DFT results

When the reaction SiH3(g) + H* → SiH4(g) (abstraction by a radical) at a surface Si atom at a step's edge on H-terminated Si(001)-(2×1) with nonrebonded SB steps (4.73 nm² supercell) is calculated with HSE06-D3(BJ)//r2SCAN+rVV10 (remark: r2SCAN+rVV10 missed its lab check on barriers; a barrierless path may exist; the surface has already gained unpaired spins), the activation barrier from the adsorbed state is 0.23 eV and the energetic span of the reaction path, desorption included (largest rise from any state to a later one) is 0.33 eV.
When the etch step (*NH)(*O)2SiF + HF(g) + H2O(g) → (*O)2SiF2···*NH2 + H2O(g) (HF adding across the Si-N back bond, with H2O as the proton's relay; NH in place of one of the site's O neighbours) on hydroxylated α-cristobalite SiO2(101) with 4.9 single silanols per nm² (1.63 nm² supercell) is calculated with HSE06-D3(BJ)//r2SCAN+rVV10 (remark: r2SCAN+rVV10 missed its lab check on barriers), the intrinsic activation energy (relative to the adsorbed reactant) is 1.02 eV, the E_TS − E_separated reactants is -0.12 eV and the reverse barrier height referenced to the adsorbed products is 0.78 eV.